* transition state of the gas-phase reaction Ru(EtCp)(dmpd) + SiH(NH2)3 → RuH(EtCp) + Si(NH2)3(CH(C(CH2)(CH3))2), singlet path; second reactant: a molecular model of a hydride on nitride; surface modeled: silicon nitride; dmpd: 2,4-dimethylpentadienyl: ωB97X-D3(BJ) absolute value of the imaginary frequency 203 1/cm, Σq_Hirshfeld (atoms of reactant 1) 0.03 e
* transition structure for Ir(CH2CHCH2)(C2H5)I(CO)2 formation from Ir(CH2CHCH2)(CO)2 and CH3CH2I by gas-phase oxidative addition, singlet path: ωB97X-D3(BJ) absolute value of the imaginary frequency 495 1/cm, Σq_Hirshfeld (atoms of reactant 1) -0.04 e
* the transition state of the gas-phase abstraction Pt(acac)2 + Cl → Pt(CH3C(O)CHC(CH2)O)(acac) + HCl, doublet path; acac: acetylacetonate: ωB97X-D3(BJ) absolute value of the imaginary frequency 1090 1/cm, carbon–chlorine interatomic distance for the additional bond joining the reactants 2.83 angstrom, C–Cl Mayer BO (additional inter-reactant bond) 0.13, Σq_Hirshfeld (atoms of reactant 1) 0.18 e, integrated spin density on the atoms of reactant 1 0.57
* gas-phase TS for protolytic formation of AlH(OH)2 from AlH(CH3)(OH) and H2O with release of CH4, singlet path: ωB97X-D3(BJ) absolute value of the imaginary frequency 1285 1/cm, aluminum–hydrogen interatomic distance for the additional bond joining the reactants 1.80 angstrom, Al–H Mayer BO (additional inter-reactant bond) 0.15, Σq_Hirshfeld (atoms of reactant 1) -0.04 e